Q: What does r²SCAN give for a Ga atom (bonded to 4 O; 2.75 Å from the defect) at an O vacancy (charge +2; the missing O was bonded to 1 In, 1 Ga and 1 Zn; nearest metals In at 2.3 Å, Zn at 2.4 Å, Ga at 2.7 Å, Zn at 2.9 Å and Zn at 3.5 Å) in low-density amorphous InGaZnO4 (4.75 g/cm³) (remark: such values missed their lab check; a learned potential made the glass; includes a lasting rearrangement of the glass)?
A: The quadrupole coupling C_Q of ⁷¹Ga is 21.8 MHz and the field-gradient asymmetry η is 0.09.

Q: What does LAK on r2SCAN geometries give for a Ga atom (bonded to 4 O; 3.95 Å from the defect) at an O vacancy (charge 0; the missing O was bonded to 3 Ga; nearest metals Ga at 1.3 Å, Ga at 1.7 Å, Ga at 2.4 Å, Ga at 3.3 Å and Ga at 3.7 Å) in amorphous Ga2O3 (remark: such values missed their lab check; a learned potential made the glass)?
A: The quadrupole coupling C_Q of ⁷¹Ga is 9.3 MHz.

Task: estimate the HSE06 on r2SCAN geometries result for a Ga atom (bonded to 4 O; 3.29 Å from the defect) at interstitial H (charge +1; as a hydroxyl; nearest metals Ga at 2.3 Å, Zn at 2.4 Å, Ga at 3.3 Å, Zn at 3.3 Å and Zn at 3.4 Å) in amorphous oxide with a metal composition of In:Ga:Zn = 1:3:2 (remark: such values missed their lab check; a learned potential made the glass).
Answer: quadrupole coupling C_Q of ⁷¹Ga -19.2 MHz

Q: What does r²SCAN give for a Ga atom (bonded to 5 O at 1.84 to 2.20 Å) in amorphous In-Ga-Zn oxide (In:Ga:Zn = 2:1:1) (defect-free, quenched sample 6) (remark: such values missed their lab check; a learned potential made the glass)?
A: The quadrupole coupling C_Q of ⁷¹Ga is -7.9 MHz and the field-gradient asymmetry η is 0.72.

Task: estimate the LAK on r2SCAN geometries result for a Ga atom (bonded to 5 O at 1.85 to 2.04 Å) (the lower in coupling of 2 such) in amorphous oxide with a metal composition of In:Ga:Zn = 2:2:1 (melt-quench model no. 6, without defects) (remark: such values missed their lab check; a learned potential made the glass).
Answer: quadrupole coupling C_Q of ⁷¹Ga -20.5 MHz

Task: estimate the HSE06 on r2SCAN geometries result for a Ga atom (bonded to 5 O; 3.84 Å from the defect) at an O vacancy holding two H (charge 0; as two H on metals; the missing O was bonded to 3 Ga; nearest metals Ga at 1.6 Å, Ga at 2.2 Å, Ga at 3.1 Å, Zn at 3.2 Å and Ga at 3.3 Å) in non-crystalline Ga-Zn oxide of metal composition Ga:Zn = 2:1 (remark: such values missed their lab check; a learned potential made the glass).
Answer: quadrupole coupling C_Q of ⁷¹Ga 18.0 MHz

Q: What does HSE06 on r2SCAN geometries give for a Ga atom (bonded to 4 O at 1.82 to 1.92 Å) in non-crystalline Ga-Zn oxide of metal composition Ga:Zn = 1:2 (melt-quench model no. 1, without defects) (remark: such values missed their lab check; a learned potential made the glass)?
A: The quadrupole coupling C_Q of ⁷¹Ga is 16.7 MHz.

Task: estimate the LAK on r2SCAN geometries result for a Ga atom (bonded to 4 O; to 5 O without the defect; 2.38 Å from the defect) at an O vacancy holding two H (charge +2; as one H on metal and a hydroxyl; the missing O was bonded to 1 In, 2 Ga and 1 Zn; nearest metals Zn at 1.8 Å, In at 2.0 Å, Ga at 2.4 Å, Ga at 2.8 Å and Ga at 3.2 Å) in amorphous oxide with a metal composition of In:Ga:Zn = 1:2:1 (remark: such values missed their lab check; a learned potential made the glass; includes a lasting rearrangement of the glass).
Answer: quadrupole coupling C_Q of ⁷¹Ga 23.1 MHz

Q: What does LAK on r2SCAN geometries give for a Ga atom (bonded to 5 O; 2.67 Å from the defect) at interstitial H (charge -1; as a hydroxyl; nearest metals Ga at 2.4 Å, Ga at 2.5 Å, In at 2.6 Å, Ga at 2.7 Å and In at 2.9 Å) in amorphous oxide with a metal composition of In:Ga:Zn = 1:4:1 (remark: such values missed their lab check; a learned potential made the glass; metals trap two of the electrons, and in HSE06 such forms are almost never as stable as charge +1; includes a lasting rearrangement of the glass)?
A: The quadrupole coupling C_Q of ⁷¹Ga is 24.7 MHz.

Q: What does LAK on r2SCAN geometries give for a Ga atom (bonded to 4 O at 1.83 to 1.85 Å) in amorphous oxide with a metal composition of In:Ga:Zn = 2:1:2 (melt-quench model no. 3, without defects) (remark: such values missed their lab check; a learned potential made the glass)?
A: The quadrupole coupling C_Q of ⁷¹Ga is -11.1 MHz.

Task: estimate the r²SCAN result for a Ga atom (neighbours O at 1.79, 1.89 and 1.90 Å; H at 1.62 Å; nearest metal Zn at 3.10 Å; 1.62 Å from the defect) at an O vacancy holding two H (charge 0; as two H on metals; the missing O was bonded to 1 Ga and 3 Zn; nearest metals Ga at 1.9 Å, Zn at 2.0 Å, Zn at 2.0 Å, Zn at 2.3 Å and Ga at 3.4 Å) in amorphous In-Ga-Zn oxide (In:Ga:Zn = 1:3:6) (remark: such values missed their lab check; a learned potential made the glass; the sign means little, as η is near 1).
Answer: quadrupole coupling C_Q of ⁷¹Ga -14.4 MHz and field-gradient asymmetry η 0.96

Q: What does LAK on r2SCAN geometries give for a Ga atom (bonded to 5 O at 1.81 to 2.10 Å) in non-crystalline Ga-Zn oxide of metal composition Ga:Zn = 5:1 (melt-quench model no. 2, without defects) (remark: such values missed their lab check; a learned potential made the glass)?
A: The quadrupole coupling C_Q of ⁷¹Ga is -19.0 MHz.

Task: estimate the LAK on r2SCAN geometries result for a Ga atom (bonded to 4 O at 1.82 to 1.93 Å) in amorphous oxide with a metal composition of In:Ga:Zn = 3:1:2 (melt-quench model no. 5, without defects) (remark: such values missed their lab check; a learned potential made the glass; the sign means little, as η is near 1).
Answer: quadrupole coupling C_Q of ⁷¹Ga 16.0 MHz

Q: What does LAK on r2SCAN geometries give for a Ga atom (bonded to 4 O; 3.78 Å from the defect) at interstitial H (charge +1; as a hydroxyl; nearest metals Zn at 2.3 Å, In at 2.6 Å, In at 2.7 Å, In at 2.7 Å and Zn at 3.0 Å) in amorphous oxide with a metal composition of In:Ga:Zn = 5:1:3 (remark: such values missed their lab check; a learned potential made the glass)?
A: The quadrupole coupling C_Q of ⁷¹Ga is 12.6 MHz.